Calculated properties

HSE06 ΔSCF on r²SCAN+rVV10 geometries gives an F atom (bonded to B; one of 2 alike) of intact adsorbed BF3 on bare α-Al2O3(0001) (coverage 0.73 per nm²) (remark: not checked against measurements; partly dissociated, with a bond stretched by over 18%) an EB(F 1s) − EB(F 1s, F bonded to B in BF3 gas) of -3.52 eV. r²SCAN ΔSCF on r²SCAN+rVV10 geometries predicts that an F atom (bonded to W; F-W 1.86 Å) of intact adsorbed WF6 on hydroxylated m-HfO2(-111) slab with 2.3 singly coordinated and 2.3 bridge-bonded OH groups per nm² of surface (adsorbed at an areal density of 0.76/nm²) (remark: not checked against measurements) has an EB(F 1s) − EB(F 1s, F bonded to W in WF6 gas) of -3.42 eV, a F 1s binding-energy shift excluding final-state relaxation, relative to F bound to W in gaseous WF6 of -2.04 eV and an electronic relaxation part of the fluorine 1s XPS shift, referenced to F attached to W in WF6 vapour of -1.38 eV. HSE06 ΔSCF on r²SCAN+rVV10 geometries predicts that an F atom (bonded to Si of the surface; F-surface Si 1.57 Å) of reacted NF3 (split into FNO (with O from the slab, with no bond to the surface) and 2 × F (on Si)) on dried amorphous SiO2 substrate with exposed, strained silicon sites and 1.4 × 10¹⁴ free OH groups per cm² (adsorbed at an areal density of 0.69/nm²) (remark: not checked against measurements; one small patch, and a learned potential made the glass; the surface is metastable, as it has a lower form; other products may be lower) has an EB(F 1s) − EB(F 1s, F bonded to N in NF3 gas) of -2.49 eV.